formula & symmetry & method & remark & net moment [μB/atom] \\
\hline
tetragonal Pt2VO6 & No. 136 & r2SCAN+U & - & 0.0 \\
tetragonal TiCu3Si2 & No. 129 & DFT (r2SCAN) & - & 0.0 \\
MgSi2P2Cl2 & R-3m & r2SCAN+rVV10 & - & 0.0 \\
monoclinic Rb2BaSnTe4 & No. 14 & r2SCANh & - & 0.0 \\
Lu3SnSe2 & Immm & DFT (r2SCAN) & - & 0.0 \\
monoclinic KNaGdScS4 & No. 10 & DFT (r2SCAN) & the magnetic order is undecided & 0.9 \\
rhombohedral Na6Be3(BO3)4 & No. 161 & DFT (r2SCAN) & - & 0.0 \\
Pd2OCl2 & I41/amd & DFT (r2SCAN) & - & 0.0 \\
triclinic MgAl3SiP5 & No. 1 & DFT (r2SCAN) & - & 0.0 \\
cubic CaFe3Ti4O12 & No. 204 & r2SCAN+U & the magnetic order is undecided & 0.6 \\
B2 CaPd & - & DFT (r2SCAN) & - & 0.0 \\
monoclinic Lu4HfTi3O14 & No. 9 & r2SCAN+U & - & 0.0 \\